## ScGaN2 [Pmc21]
DFT-PBEsol results
strong-absorption onset (α = 10 μm⁻¹): 3.618 eV
R(589 nm): 22.20 %
refractive index n (λ = 589 nm): 2.782
imaginary part of the refractive index at 589 nm: 0.000
refractive index n (λ = 193 nm): 2.093
imaginary part of the refractive index at 193 nm: 1.935